- Ti3GaC (space group Cmcm), -2.4% uniaxial strain along [001], other dimensions held: DFT-PBEsol minimum optical phonon frequency ω_min at the Γ point (imaginary modes negative) 141.4 cm⁻¹
- Ti4InO2S (space group P-6m2): DFT-PBEsol bulk modulus B 156 GPa
- RhAsSe (space group P213, #198), at a pressure of 5 GPa: DFT (LDA) theoretical direct band gap 1.441 eV
- Ba3Sr5Pb16 (space group Pm), on the lattice of Ba3Sr5Sn16: vdW-DF-C09 theoretical energy gap 0.00 eV
- Zr2CN4 (space group P-3m1): DFT-PBEsol electron effective mass 0.80 mₑ
- KBaSrO6I (space group R3): DFT-r2SCAN minimum optical phonon frequency ω_min at the Γ point (imaginary modes negative) 84.06 cm⁻¹, average high-frequency dielectric constant 2.920, isotropically averaged refractive index n(λ → ∞) 1.709, Δn (n_e − n_o) -0.057
- Ba2Sr2As2O (space group I4/mmm, #139): DFT-PBEsol hole conductivity effective mass (directional harmonic mean) 0.230 mₑ, G_Hill 29.81 GPa, Hill-averaged Young's modulus 73.98 GPa, stiffness matrix element C11 101.2 GPa, stiffness matrix element C12 24.34 GPa
- MgSn5 (space group P-62m, #189): DFT (LDA) density of states within about 0.2 eV of the Fermi energy 0.485 states/eV per atom